When AlGa3Ge4O14 (space group P1) is calculated with TPSS (remark: doubtful: it includes the strain energy of another functional's geometry), the Al2Ge2O7–Ga2Ge2O7 mixing energy (C2/c endmembers as reference) is 1.045 meV per atom.

We ran PBEsol0 on Al3GaGe4O14 (space group P1) (remark: doubtful: it includes the strain energy of another functional's geometry) and found that its Al2Ge2O7–Ga2Ge2O7 mixing energy (C2/c endmembers as reference) is 1.313 meV per atom.

We ran WC on AlGaGe2O7 (space group Cc) (remark: doubtful: it includes the strain energy of another functional's geometry) and found that its Al2Ge2O7–Ga2Ge2O7 mixing energy (C2/c endmembers as reference) is 1.495 meV per atom.